First-principles data

PbSnSeTe (P4/mmm), +1.5% biaxial strain in the (001) plane; DFT (LDA); volume per atom: 30 Å³/atom
PtNi3 (Cmmm, orthorhombic); PET-OMat-S (machine-learned potential); volume per atom: 12 Å³/atom
monoclinic cobalt monogermanide (C2/m, monoclinic), under biaxial strain of -1.6% in the (001) plane; PET-OMat-S (machine-learned potential); volume per atom: 13 Å³/atom
NbWCN (P3m1, trigonal), under biaxial strain of +2.4% in the (0001) plane; PET-OMAD-S (machine-learned potential); volume per atom: 11 Å³/atom